With r2SCAN, we obtain for the Zn$_{i}$ defect in zinc-blende SiGe (chemically ordered alloy, defect charge 0) (remark: such values missed their lab check; one k-point can split like atoms by about 0.3 eV) an initial-state chemical shift of the Ge 2p binding energy with respect to the defect-free host, averaged over 6 atoms located 2.8 Å from the center of the defect of 0.15 eV. Calculations on an Al$_{Ge}$-P$_{Ge}$ pair in Ge (experimental lattice constants, q = 0) with r2SCAN (remark: such values missed their lab check; one k-point can split like atoms by about 0.3 eV) yield an initial-state chemical shift of the Ge 2p binding energy with respect to the defect-free host, averaged over 3 atoms located 3.0 Å from the center of the defect of 0.42 eV, an initial-state chemical shift of the Ge 2p binding energy with respect to the defect-free host, averaged over 3 atoms located 3.1 Å from the center of the defect of -0.46 eV, an initial-state chemical shift of the Ge 2p binding energy with respect to the defect-free host, averaged over 5 atoms located 4.1 Å from the center of the defect of 0.08 eV and an initial-state chemical shift of the Ge 2p binding energy with respect to the defect-free host, averaged over 3 atoms located 5.0 Å from the center of the defect of 0.08 eV.